intermetallic TiNi2CuAl2 in Amm2, No. 38 by EAM (force field) -> lowest optical phonon at the zone centre (negative if imaginary) -74.01 cm⁻¹
intermetallic Zr4CoPd in P4/mcc, No. 124 by PET-OMat-S (machine-learned potential) -> lowest optical phonon at the zone centre (negative if imaginary) 79.07 cm⁻¹
cadmium tin selenide Cd3SnSe4 in I-42m, No. 121 by DFT-PBEsol -> lowest optical phonon at the zone centre (negative if imaginary) 31.99 cm⁻¹
AsCuOTh in P4/nmm, No. 129 by SG4 -> lowest optical phonon at the zone centre (negative if imaginary) 80.73 cm⁻¹
intermetallic Mo2RuCu in P4mm, No. 99 by DFT-PBEsol -> lowest optical phonon at the zone centre (negative if imaginary) 91.20 cm⁻¹
intermetallic LaYBi2 in R-3m, No. 166 by DFT (LDA) -> lowest optical phonon at the zone centre (negative if imaginary) 88.60 cm⁻¹
intermetallic Au2Zn2In in P4/mbm, No. 127 by PBEsol+SOC -> lowest optical phonon at the zone centre (negative if imaginary) 16.03 cm⁻¹
CdPb2SeTe2 in P3m1, No. 156 by DFT-PBEsol -> lowest optical phonon at the zone centre (negative if imaginary) 49.53 cm⁻¹